Simulation summary

palladium(II) diphosphate (Pd$_2$P$_2$O$_7$) in C2/c, monoclinic, start: r²SCAN | G0W0 from r²SCAN | smallest vertical quasi-particle gap at the G₀W₀ level with an r²SCAN reference: 3.03 eV | G₀W₀/r²SCAN gap difference E$_g$(direct) − E$_g$(fundamental): 0.07 eV
cubic elpasolite cesium sodium yttrium fluoride | DFT (r2SCAN) | volume per atom: 18.4 Å^3/atom
AuAlS$_2$ in P6$_3$/mmc, hexagonal | hybrid DFT (HSE06) | computed band-gap energy: 2.39 eV
NaSr2O in Cmme | DFT (r2SCAN) | shear modulus: 7 GPa | Young's modulus E: 17 GPa
Nd2Ni12P7 in P-6, (0001) surface, no spin | DFT (r2SCAN) | surface energy σ: 1.46 J/m2
La2NiO4 in Cmce, (001) surface | HSE06, as a correction to r²SCAN+U (remark: about 2.0 eV less on a face of like energy) | HSE06 electron affinity: 2.16 eV | ionization energy (HSE06): 5.58 eV
Ga$_2$GeI$_8$ in C2/m, monoclinic | r²SCAN+rVV10 | density: 4.50 g/cm3 | energy above the lowest-energy combination of other phases: 13 meV per atom | atomisation energy per atom: 2.45 eV/atom
BiScSe$_3$ in P2$_1$/m, monoclinic | r²SCANh | computed band-gap energy: 1.67 eV
La$_3$Ru$_8$B$_6$ in Fmmm, orthorhombic | DFT (r2SCAN) | density: 8.98 g/cm3 | energy above the lowest-energy combination of other phases: 42 meV per atom | atomisation energy per atom: 6.32 eV/atom | density of states at the Fermi level: 0.70 per eV per atom
GdThTe6 in Amm2 | r²SCAN+rVV10 | magnetic moment per atom: 0.00 μB/atom
gallium sesquitelluride (Ga$_2$Te$_3$) in Cc, monoclinic, (010)-oriented surface | the study of adsorption in HSE06+D4 (starting from r²SCAN+rVV10's structures) | ΔE_S* (HSE06+D4): 0.14 eV
KCu$_4$Se$_2$ in R-3m, rhombohedral | DFT (r2SCAN) | volume per atom: 18.4 Å^3/atom
silver(I) dicyanamide (AgC$_2$N$_3$) in P3$_1$21, trigonal, point defect H$_{i}$ | r²SCAN+rVV10, against HSE06's band edges | ionisation energy of the defect's deepest level with respect to the closer band edge: 2.14 eV | donor energy level below the bottom of the conduction band: 2.22 eV | acceptor ionization energy: 2.29 eV | defect formation energy of interstitial hydrogen in the +1 charge state for E$_F$ at the top of the valence band: -0.54 eV
Fe7Ga6 in R-3m | DFT (r2SCAN) | volume per atom: 13.4 Å^3/atom
Cs$_6$OCl$_4$ in R-3c, rhombohedral, (01-12)-oriented surface | r²SCAN+rVV10 | surface energy σ: 0.28 J/m2
Fe$_2$MoAl in Fm-3m, cubic | DFT (r2SCAN) | volume per atom: 13.0 Å^3/atom
La$_2$Pd$_5$Zn$_5$ in Pmmm, orthorhombic | DFT (r2SCAN) | formation energy: -0.67 eV/atom
Cu$_2$CdGeSe$_2$S$_2$ in C2, monoclinic, point defect Cr$_{Ge}$ | r²SCAN, against HSE06's band edges | acceptor ionization energy: 1.07 eV | ionisation energy of the defect's deepest level with respect to the closer band edge: 0.13 eV
Rh$_5$Pb$_3$ in Pbam, orthorhombic | DFT (r2SCAN) | magnetic moment per atom: 0.00 μB/atom
cubic Rb2MnH6 in Fm-3m | r²SCAN+rVV10 | largest atom-resolved magnetic moment: 2.39 μB | saturation magnetization: 0.00 T | magnetic energy difference ΔE = E$_{other}$ − E$_{FM}$ (lowest-energy other order): -1 meV per magnetic atom
cubic perovskite strontium metagermanate, point defect V$_{O}^{0}$, oxygen chemical potential at its upper limit | DFT (r2SCAN) | energy of formation: 3.39 eV
LaBiO$_3$ in R3c, rhombohedral, point defect S$_{i}$ | r²SCAN, against HSE06's band edges | donor energy level below the bottom of the conduction band: 2.70 eV
YPaO$_4$ in I4$_1$/amd, tetragonal | DFT (r2SCAN) | density: 8.26 g/cm3 | energy above the lowest-energy combination of other phases: -156 meV per atom | atomisation energy per atom: 7.66 eV/atom
ZrFeP in Pnma, orthorhombic, (210)-oriented surface, spin-unpolarized | DFT (PBEsol) | surface energy σ: 2.30 J/m2
Ba4Bi2O in I4/mmm | DFT (r2SCAN) | crystal elongation from the Wulff construction: 1 | ECS flatness: 1.44 | largest {hkl} Wulff area fraction: 37 % | area-weighted mean surface energy from the Wulff construction: 0.42 J/m2 | energy of formation for a particle 5 nanometres in size: -1.566 eV/atom | equilibrium crystal shape (ECS) sphericity Ψ: 0.89
KNaCdP2O7 in P21/c | hybrid DFT (HSE06) | computed band-gap energy: 5.50 eV
Sc2RuGa8 in P4/mmm, (112) surface | DFT (r2SCAN) | WF: 4.10 eV
Ba$_2$SnS$_4$ in P2$_1$/c, monoclinic | DFT (r2SCAN) | computed band-gap energy: 2.46 eV
Sc$_2$Zr$_5$O$_{13}$ in R3, rhombohedral | DFT (r2SCAN) | formation energy: -3.73 eV/atom
TlCuHfSe3 in Cmcm | DFT (r2SCAN) | formation energy of the most stable exchange antisite pair: 1.90 eV
RuGa$_{15}$Bi$_8$P$_8$ in C2, monoclinic, (100)-oriented surface | r²SCAN+rVV10 | WF: 4.17 eV
Ag$_2$SiP$_2$ in I-42d, tetragonal, (110)-oriented surface | DFT (r2SCAN) (remark: perhaps lowered by a distortion) | surface energy σ: 0.23 J/m2